DFT-r2SCAN predicts that Ag in Fm-3m ((111)[-1-12] shear loading, all other σij = 0) has a relative change in shear-plane spacing at 1.4% shear strain of 0.0 %, a relative change in shear-plane spacing at 3.5% shear strain of 0.1 %, a relative change in shear-plane spacing at 7% shear strain of 0.5 % and a relative change in shear-plane spacing at 10.5% shear strain of 1.1 %.
DFT-r2SCAN gives ScN in Fm-3m ((111)[11-2] shear loading, all other σij = 0) a relative change in shear-plane spacing at 1.4% shear strain of 0.0 %, a relative change in shear-plane spacing at 3.5% shear strain of 0.1 % and a relative change in shear-plane spacing at 7% shear strain of 0.4 %.
DFT-PBEsol predicts that Ni in Fm-3m ((111)[1-10] shear loading, all other σij = 0) has a relative change in shear-plane spacing at 15.8% shear strain of 1.5 % and a relative change in shear-plane spacing at 17.5% shear strain of 1.7 %.
DFT-PBEsol predicts that Co in P63/mmc ((11-22)[11-2-3] shear loading, all other σij = 0) has a relative change in shear-plane spacing at 12.2% shear strain of 3.2 % and a relative change in shear-plane spacing at 14% shear strain of 4.3 %.
DFT-r2SCAN predicts that Ti2AlN in P63/mmc (MAX-phase structure, in shear on (0001) along [2-1-10], other stresses relaxed) has a relative change in shear-plane spacing at 1.4% shear strain of 0.0 %, a relative change in shear-plane spacing at 3.5% shear strain of 0.1 %, a relative change in shear-plane spacing at 7% shear strain of 0.6 %, a relative change in shear-plane spacing at 10.5% shear strain of 1.2 %, a relative change in shear-plane spacing at 12.2% shear strain of 1.5 % and a relative change in shear-plane spacing at 14% shear strain of 1.9 %.
DFT-r2SCAN gives an ordered alloy with Ti substituting for 1 of 16 Ge atoms in Ge in Fd-3m (electrically neutral F-43m cell of Ge15Ti, shear loading along [11-2] on (111), fully relaxed apart from the imposed shear) a relative change in shear-plane spacing at 21% shear strain of 0.2 %, a relative change in shear-plane spacing at 24.5% shear strain of 0.1 % and a relative change in shear-plane spacing at 26.2% shear strain of 0.1 %.
DFT-r2SCAN gives ZrC in Fm-3m (in shear on (111) along [11-2], other stresses relaxed) a relative change in shear-plane spacing at 1.4% shear strain of 0.0 %, a relative change in shear-plane spacing at 3.5% shear strain of 0.1 %, a relative change in shear-plane spacing at 7% shear strain of 0.4 %, a relative change in shear-plane spacing at 10.5% shear strain of 0.9 % and a relative change in shear-plane spacing at 14% shear strain of 1.5 %.
DFT-r2SCAN gives IrO2 in P42/mnm (rutile-type structure, shear on (010) along [001], other stresses relaxed) (remark: run without spin, though a magnetic state lies lower at the highest stress; past the peak, where the crystal may have given way) a relative change in shear-plane spacing at 42.9% shear strain of 5.5 %.